crystal; symmetry; case; method; result; measured
germania (GeO2); Cc, #9; -; revTPSS; calculated smallest direct gap 3.867 eV; GeO2 (rutile, P42/mnm): band gap 4.68 eV
zinc-blende ZnS; F-43m; at 5 GPa; PBEsol; conduction-band effective mass 0.18 mₑ; ZnS (zincblende, F-43m) at ambient pressure: electron mass 0.34 m_e (average mass at zone centre)